Simulation summary

With binary-encounter-Bethe (BEB) theory on G0W0 levels//ωB97X-D3(BJ), we obtain for gaseous MoClBr4 (name: tetrabromochloromolybdenum) (remark: not checked against measurements) a maximum total electron-impact ionization cross section of 25.9 Å² and an incident electron energy at maximum ionization cross section of 62 eV.
Calculations on gaseous Se(iPr) (name: isopropylselenium) with binary-encounter-Bethe (BEB) theory on Hartree-Fock orbitals with an ωB97M-V threshold (remark: this method missed its lab check) yield a maximum total electron-impact ionization cross section of 12.1 Å².
Calculations on gaseous GeMe(CF3) (name: methyl(trifluoromethyl)germanium) with binary-encounter-Bethe (BEB) theory on Hartree-Fock orbitals with an ωB97M-V threshold (remark: this method missed its lab check) yield a maximum total electron-impact ionization cross section of 10.1 Å².
With binary-encounter-Bethe (BEB) theory on G0W0 levels//ωB97X-D3(BJ), we obtain for gaseous RuMeCl3 (name: trichloro(methyl)ruthenium) (remark: not checked against measurements; a ground state's spin is unsure) a maximum total electron-impact ionization cross section of 19.1 Å² and an incident electron energy at maximum ionization cross section of 71 eV.
With binary-encounter-Bethe (BEB) theory on Hartree-Fock orbitals with an ωB97M-V threshold, we obtain for gaseous SnCl2(OH2) (name: aquadichlorotin) (remark: this method missed its lab check) a maximum total electron-impact ionization cross section of 12.3 Å².
Calculations on gaseous In(OH) (name: hydroxoindium) with binary-encounter-Bethe (BEB) theory on G0W0 levels//ωB97X-D3(BJ) (remark: this method missed its lab check) yield a maximum total electron-impact ionization cross section of 6.77 Å².
With binary-encounter-Bethe (BEB) theory on G0W0 levels//ωB97X-D3(BJ), we obtain for gaseous ZrCl2I (name: dichloroiodozirconium) (remark: not checked against measurements) a maximum total electron-impact ionization cross section of 16.8 Å² and an incident electron energy at maximum ionization cross section of 62 eV.
Calculations on gaseous SiHClBrI (name: bromochloroiodosilane) with binary-encounter-Bethe (BEB) theory on G0W0 levels//ωB97X-D3(BJ) (remark: this method missed its lab check) yield a maximum total electron-impact ionization cross section of 16.2 Å².
Calculations on gaseous MoMeF4 (name: tetrafluoro(methyl)molybdenum) with binary-encounter-Bethe (BEB) theory on G0W0 levels//ωB97X-D3(BJ) (remark: not checked against measurements) yield a maximum total electron-impact ionization cross section of 12.0 Å² and an incident electron energy at maximum ionization cross section of 102 eV.
Calculations on gaseous ZnEt(tBu) (name: (tert-butyl)(ethyl)zinc) with binary-encounter-Bethe (BEB) theory on Hartree-Fock orbitals with an ωB97M-V threshold (remark: this method missed its lab check) yield a maximum total electron-impact ionization cross section of 19.4 Å².
Calculations on gaseous MoO2Et (name: ethyldioxomolybdenum) with binary-encounter-Bethe (BEB) theory on G0W0 levels//ωB97X-D3(BJ) (remark: not checked against measurements) yield a maximum total electron-impact ionization cross section of 14.0 Å² and an incident electron energy at maximum ionization cross section of 82 eV.
Calculations on gaseous COS (name: carbonyl sulfide) with binary-encounter-Bethe (BEB) theory on G0W0 levels//ωB97X-D3(BJ) (remark: this method missed its lab check) yield a maximum total electron-impact ionization cross section of 6.21 Å².
With binary-encounter-Bethe (BEB) theory on Hartree-Fock orbitals with an ωB97M-V threshold, we obtain for gaseous Mg(iPr)Cl (name: chloro(isopropyl)magnesium) (remark: this method missed its lab check) a maximum total electron-impact ionization cross section of 14.3 Å².
Calculations on gaseous AlBrI2 (name: bromodiiodoaluminium) with binary-encounter-Bethe (BEB) theory on Hartree-Fock orbitals with an ωB97M-V threshold (remark: this method missed its lab check) yield a maximum total electron-impact ionization cross section of 16.5 Å².
With binary-encounter-Bethe (BEB) theory on G0W0 levels//ωB97X-D3(BJ), we obtain for gaseous CuCl(NH3) (name: amminechlorocopper) (remark: not checked against measurements) a maximum total electron-impact ionization cross section of 10.4 Å² and an incident electron energy at maximum ionization cross section of 97 eV.
With binary-encounter-Bethe (BEB) theory on G0W0 levels//ωB97X-D3(BJ), we obtain for gaseous CH2FCF3 (name: 1,1,1,2-tetrafluoroethane) (remark: this method missed its lab check) a maximum total electron-impact ionization cross section of 8.41 Å².
Calculations on gaseous NiH(acac) (name: (acetylacetonato)hydridonickel) with binary-encounter-Bethe (BEB) theory on G0W0 levels//ωB97X-D3(BJ) (remark: not checked against measurements) yield a maximum total electron-impact ionization cross section of 18.7 Å² and an incident electron energy at maximum ionization cross section of 90 eV.
With binary-encounter-Bethe (BEB) theory on G0W0 levels//ωB97X-D3(BJ), we obtain for gaseous RuMe2 (name: dimethylruthenium) (remark: not checked against measurements) a maximum total electron-impact ionization cross section of 14.9 Å² and an incident electron energy at maximum ionization cross section of 68 eV.
With binary-encounter-Bethe (BEB) theory on G0W0 levels//ωB97X-D3(BJ), we obtain for gaseous Mo(allyl)(CO) (name: (allyl)(carbonyl)molybdenum) (remark: not checked against measurements; a ground state's spin is unsure) a maximum total electron-impact ionization cross section of 19.6 Å² and an incident electron energy at maximum ionization cross section of 69 eV.
With binary-encounter-Bethe (BEB) theory on G0W0 levels//ωB97X-D3(BJ), we obtain for gaseous SiH2(nPr) (name: dihydrido(propyl)silicon) (remark: this method missed its lab check) a maximum total electron-impact ionization cross section of 13.4 Å².
With binary-encounter-Bethe (BEB) theory on Hartree-Fock orbitals with an ωB97M-V threshold, we obtain for gaseous SiEt (name: ethylsilicon) (remark: this method missed its lab check) a maximum total electron-impact ionization cross section of 9.87 Å².
Calculations on gaseous GeMe(vinyl) (name: methyl(vinyl)germanium) with binary-encounter-Bethe (BEB) theory on G0W0 levels//ωB97X-D3(BJ) (remark: this method missed its lab check) yield a maximum total electron-impact ionization cross section of 12.7 Å².
With binary-encounter-Bethe (BEB) theory on Hartree-Fock orbitals with an ωB97M-V threshold, we obtain for gaseous SiHMe2 (name: hydridodimethylsilicon) (remark: this method missed its lab check) a maximum total electron-impact ionization cross section of 9.87 Å².
With binary-encounter-Bethe (BEB) theory on G0W0 levels//ωB97X-D3(BJ), we obtain for gaseous Co(OAc)3 (name: tris(acetato)cobalt) (remark: not checked against measurements) a maximum total electron-impact ionization cross section of 26.8 Å² and an incident electron energy at maximum ionization cross section of 93 eV.